Simulation summary

We ran r²SCAN on amorphous In-Zn oxide (In:Zn = 1:2) (defect-free) (remark: such values missed their lab check; a learned potential made the glass) and found that its ¹⁷O ⟨abs(C_Q)⟩ (mean over 7 quenched cells) is 2.54 MHz, its mean ¹⁷O QCC magnitude (C_Q, lowest of 7 quenched configurations) is 2.22 MHz, its upper end of the range of mean ¹⁷O C_Q magnitudes across 7 quenched samples is 2.73 MHz, its 1σ spread in mean magnitude of C_Q for ¹⁷O between 7 independently quenched samples is 0.17 MHz, its mean size of the quadrupole coupling C_Q of ⁶⁷Zn, mean over 7 quenched samples is 20.3 MHz and its minimum mean magnitude of the ⁶⁷Zn nuclear quadrupole coupling constant C_Q over 7 quenched samples is 19.3 MHz.

We ran r²SCAN on the 108 O atoms in glassy In2O3 (quenched, defect-free, sample ID 6) (remark: such values missed their lab check; a learned potential made the glass) and found that its absolute oxygen-17 quadrupolar coupling C_Q averaged over all oxygen atoms is 3.04 MHz, its average magnitude of C_Q(¹⁷O) for the 31 O atoms bonded to 3 metals is 4.79 MHz and its average magnitude of C_Q(¹⁷O) for the 76 O atoms bonded to 4 metals is 2.33 MHz.